Crystal & Space group & Functional & Remark & Calculated E_gap [eV] \\
\hline
Tl4SeI2 & Cmce & HSE06 & - & 1.3 \\
Hg2Cd2ZnSe5 & C2 & HSE06 & - & 0.9 \\
ZnAlAsS & R3m & r2SCAN & - & 1.8 \\
CaSr5O6 & C2/m, monoclinic & r2SCAN & - & 3.8 \\
CsNa3P4O12·4H2O & Imm2 & HSE06 & - & 7.1 \\
AgCuHgSnTe4 & I-4 & r²SCAN+rVV10 & without spin-orbit coupling & 0.0 \\
Ba2P7I & P21/m, monoclinic & HSE06 & - & 2.4 \\
ScRhTe & F-43m & G0W0 with spin-orbit coupling & - & 0.7 \\